Calculated properties

Within HSE06 on r²SCAN+rVV10 geometries, sphalerite-type AlN with B and Y occupying 16.7% and 16.7% of the cation sublattice, respectively (stress-free, one quasi-random Al32B8Y8N48 cell) (remark: this method missed its lab check) is found to have a theoretical bandgap energy (counting any defect levels) of 2.94 eV.

the gas-phase dissociative ionization e⁻ + GeBr4 → GeBr3 + Br⁺ + 2 e⁻ was studied in CCSD(T)//ωB97X-D3(BJ) (remark: not checked against measurements), where its thermodynamic energy threshold E_thr at 0 K equals 14.76 eV.

Within r²SCAN on HSE06 geometries, a substitutional Sc impurity at the Si site in alpha-quartz silicon dioxide (P3_221) (charge 0, spin 1/2, about C1 symmetry, nucleus: Si with 4 O at 1.60 to 1.63 Å, 4.17 Å from the atom with the most spin) (remark: HSE06, which gave the structure, may spread the hole too far; the isotropic part lacks core polarization) is found to have a Si-29 contact hyperfine constant of 1.13 MHz and an axial spin-dipolar term b of the ²⁹Si A-tensor (A∥ = a_iso + 2b) of -0.14 MHz.

Within PBEsol, Rb3Au7 (Cmmm) (r2SCAN structure, axes a < c < b) is found to have an a-axis ρ₀λ figure of merit in the constant-mean-free-path approximation of 61.8 ×10⁻¹⁶ Ω m², a product of bulk resistivity and electron mean free path for current along b, with constant mean free path of 49.6 ×10⁻¹⁶ Ω m², a ρλ along the c axis at constant λ of 18.6 ×10⁻¹⁶ Ω m² and a resistivity × mean free path (constant MFP, based on direction-averaged conductivity) of 33.3 ×10⁻¹⁶ Ω m².